Calculated properties

| formula | symmetry | system | theory | electron affinity χ [eV] |
|---|---|---|---|---|
| ordered Mg0.5Zn0.5O(110) slab | P4/mmm, no. 123 | 4.2 Å thick | GGA-PBEsol | 3.4 |
| Ca3NAs | Pnma | (001) surface, 10.0 Å film | GGA-PBEsol | 1.6 |